- PdNiGe (P4/nmm), point defect Mo$_{Pd}$, 12.5% Mo substitution: MGGAC density of states within about 0.4 eV of the Fermi level 0.374 states/eV per atom
- Ta$_{2}$Mo (P-3m1), point defect Zr$_{Ta}$ (next to 6 Mo and 2 Ta), 1/24 substitution: r²SCAN density of states within about 0.4 eV of the Fermi level 0.971 states/eV per atom
- TaSi$_{2}$ (P3$_{2}$12), point defect Fe$_{Ta}$, 1/9 substitution: r²SCAN density of states within about 0.4 eV of the Fermi level 0.289 states/eV per atom
- Ca2Pt6Si3 (P31m): LDA density of states within about 0.4 eV of the Fermi level 0.393 states/eV per atom